DFT results

Within DFT-LDA, Si substituting for C (site 2 of 2) in LiC2O2 in C2/m (1 in 20) (remark: doubtful: it includes the strain energy of another functional's geometry) is found to have a substitutional energy of -0.35 eV. Sn<sub>4</sub>Zn in Ccce was studied in PET-OMat-S (machine-learned potential), where its formation energy per atom equals 0.06 eV/atom. Within mBEEF, a (1 0 0)-oriented surface of Ni<sub>5</sub>Ru<sub>4</sub>V<sub>4</sub> in I4/m (13.8 Å film) is found to have a calculated band-gap energy of 0.00 eV. Within HSE06+D3, Sr2SI2 in C2/m is found to have a calculated band-gap energy of 3.99 eV. Within DD-RSH-CAM, ordered AuAl<sub>0.5</sub>Ga<sub>0.5</sub>S<sub>2</sub> in I222 is found to have a calculated band-gap energy of 2.55 eV. The neutral Ni vacancy in Al<sub>4</sub>Ni<sub>2</sub>Mn in R-3m (28-atom cell) was studied in DFT (PBEsol), where its electronic DOS in a window of about ±0.4 eV centered on the Fermi energy equals 0.575 states/eV per atom, its electron spin polarization in an energy window around E<sub>F</sub> equals -49.18 %, its net spin magnetization integrated over the cell equals 6.643 Bohr magnetons and its maximum local spin moment equals 2.152 Bohr magnetons. Cu substituting for Cr in Nb6MoCr in I4/mmm (1 in 4) was studied in r2SCAN meta-GGA, where its substitutional energy equals -0.19 eV. In<sub>4</sub>AgCuSb<sub>2</sub>Se<sub>4</sub> in C222 was studied in BEEF-vdW (remark: doubtful: it includes the strain energy of another functional's geometry), where its formation energy per atom equals -0.27 eV/atom. PtPdTa<sub>8</sub> in P-1 was studied in DFT (PBEsol), where its bulk modulus B<sub>0</sub> equals 221 GPa. Within HSE06 hybrid DFT, Pb on the Nb site (site 2 of 2) in alpha-niobium hemicarbide in Pnma (1 in 16) is found to have a substitutional energy of 4.62 eV. Ge on the Cu site in chalcopyrite copper aluminium disulphide (1 in 10) was studied in HSE06 hybrid DFT, where its calculated largest spacing between adjacent energy levels near the Fermi level equals 1.700 eV, its calculated occupied-unoccupied gap equals 0.562 eV, its net spin magnetization integrated over the cell equals 1 Bohr magnetons and its maximum local spin moment equals 0.294 Bohr magnetons. Measurements on undoped CuAlS2 (chalcopyrite, I-42d) find a band gap of 3.5 eV (298 K). A neutral O interstitial in Rb2As3 in Fmmm (30-atom cell) was studied in r2SCAN+D4, where its calculated largest spacing between adjacent energy levels near the Fermi level equals 0.337 eV and its calculated occupied-unoccupied gap equals 0.337 eV. Within DFT (PBEsol), InMg<sub>2</sub>SbN<sub>4</sub> in Pmn2<sub>1</sub> is found to have a calculated largest spacing between adjacent energy levels near the Fermi level of 1.079 eV and a calculated occupied-unoccupied gap of 1.079 eV. Within rVV10, an ultrathin sheet of CoTeBr in C2/m (1 layer) is found to have a cleavage energy of 0.40 J m-2. Within r2SCAN meta-GGA, the (101) surface of Sc4NbCo5 in P4/mmm (12.1 Å film) is found to have a mean NN distance of 2.594 Å, a film thickness (nucleus to nucleus) of 11.46 Å and a min. internuclear distance of 2.424 Å. Within v2-sregTM, a (1 1 0)-oriented surface of Al<sub>2</sub>RhLa in Cmcm (11.8 Å film) is found to have an electronic DOS in a window of about ±0.2 eV centered on the Fermi energy of 0.742 states/eV per atom.